Calculated properties

compound & symmetry & theory & volume [A^3/atom] \\
\hline
MgZnPbSnSe4 & P2/m, no. 10 & r²SCAN & 24.0 \\